## Mo3OsPt2 (space group Pmma)
PBEsol results
cell volume per atom: 14.8 Å^3/atom

## MnFe5Co6 intermetallic (space group Immm)
r2SCAN results
cell volume per atom: 11.5 Å^3/atom

## LuIr4B4 (lutetium iridium boride) (space group P4_2/nmc), (001) slab
r2SCAN results
molecular CH4 adsorption energy (DFT, r2SCAN): -0.33 eV

## MnHfO3 (manganese hafnium oxide) (space group Pba2)
r2SCAN+U results
formation energy: -3.11 eV/atom